Computed values

| Formula | System | Method | Remark | ΔG(IM2) relative to isolated reactants (bond cleaved, new group on central atom, T = 25 °C) [kJ/mol] |
|---|---|---|---|---|
| the aqueous cleavage of the Si-Ge bond of Si(OH)3-GeH3 (a cluster model of SiGe) by HF2⁻ | 3 further explicit waters, etchant at 1 mol/L, associative path | ωB97M-V/C-PCM//B3LYP-D4 | this method missed its lab check | 5.1 |